DFT results

With GFN1-xTB (tight binding), we obtain for GeSi7 (P-4m2) (-3% biaxial strain in the (001) plane) a total energy per atom referenced to zero strain of 17.17 meV atom⁻¹ and an average in-plane stress (tensile positive) of -4.269 GPa.